{"compound": "Cu₂SbTe", "space_group": "Amm2", "method": "r2SCAN", "formation energy per atom [eV atom⁻¹]": 0.1}
{"compound": "Ba₄BiO₈Sb", "space_group": "Cmmm", "method": "PBEsol", "effective mass of electrons [mₑ]": 0.48}
{"compound": "C₄HfNbSi₂", "space_group": "P3m1", "system": "ε_biax = -0.75% in the (0001) plane", "method": "r2SCAN", "electronic density of states near the Fermi level (within about 0.2 eV) [states/eV per atom]": 0.366, "total energy per atom referenced to zero strain [meV/atom]": 1.633, "direction-averaged in-plane stress σ_ip (positive for tension) [GPa]": -2.754}
{"compound": "In₂S₃", "space_group": "R3̄c", "system": "-3% (112̄0) biaxial strain, out-of-plane dimension fixed", "method": "HSE06", "lowest zone-centre optic mode frequency (negative when imaginary) [1/cm]": 65.71}
{"compound": "ordered SrSe₀.₅Te₀.₅", "space_group": "R3̄m", "method": "HSEsol", "calculated E_g^dir [eV]": 3.082}
{"compound": "AgCaYZn", "space_group": "P4mm", "method": "PBEsol", "remark": "doubtful", "electronic density of states near the Fermi level (within about 0.2 eV) [states/eV per atom]": 0.600}
{"compound": "Al₄Au₄LaSc₂Y", "space_group": "C2/m", "system": "using the LaYSc₂Au₄Ga₄ cell parameters", "method": "PBEsol", "remark": "without LO-TO splitting", "maximum zone-center phonon frequency (no LO-TO splitting) [1/cm]": 343}
{"compound": "CHf₂N₂Ta₂", "space_group": "Imm2", "method": "HSE06", "electronic density of states near the Fermi level (within about 0.2 eV) [states/eV per atom]": 0.244, "isotropic shear modulus μ (Hill approximation) [GPa]": 156.4, "Young's modulus (Voigt–Reuss–Hill average) [GPa]": 392.9, "polycrystalline Poisson's ratio ν (Hill average)": 0.256, "polycrystalline longitudinal elastic wave velocity v_l [km s⁻¹]": 5.791, "speed of sound (shear waves, polycrystal) [km s⁻¹]": 3.317}
{"compound": "Cs₂H₅KOZr", "space_group": "I4mm", "system": "+0.5% [100] uniaxial strain", "method": "DD-RSH-CAM+SOC", "calculated E_g^dir [eV]": 5.363}
{"compound": "Sc3SeS2", "space_group": "Immm", "method": "LDA", "calculated bandgap energy [eV]": 0.0}
{"compound": "PtS₂", "space_group": "R3̄m", "system": "ε_biax = -1.2% in the (0001) plane", "method": "rev-vdW-DF2", "out-of-plane strain normal to (0001) [%]": 1.866}
{"compound": "AsGa", "space_group": "P4₂/mnm", "system": "ε_biax = +2.4% in the (001) plane", "method": "SCAN+rVV10", "remark": "doubtful: the cell isn't fully relaxed", "calculated E_g^dir [eV]": 0.494, "experimental value": "unstrained AsGa (sphalerite, F-43m): band gap 1.43 eV (at Γ)"}
{"compound": "AgAuPtY", "space_group": "F222", "method": "MACE-MPA-0 (machine-learned potential)", "remark": "doubtful: it relaxed to a cell whose proportions differ from the given one's by over 8%", "frequency of the highest optical mode at Γ in the computed cell [1/cm]": 166.1}
{"compound": "ordered AlP₀.₅As₀.₂₅Sb₀.₂₅", "space_group": "R3m", "method": "PBEsol", "formation energy per atom [eV atom⁻¹]": -0.4}
{"compound": "ordered PtAl₀.₂₅Ga₀.₇₅Ge", "space_group": "P4̄3m", "method": "r2SCAN", "electronic density of states near the Fermi level (within about 0.4 eV) [states/eV per atom]": 0.292, "mixing energy relative to PtAlGe and PtGaGe in the F4̄3m structure [meV/atom]": 0.258}
{"compound": "ordered Mg₀.₂₅Cd₀.₇₅S₀.₅Se₀.₅", "space_group": "R3m", "method": "r2SCAN", "mean atomic volume [Å3/atom]": 26}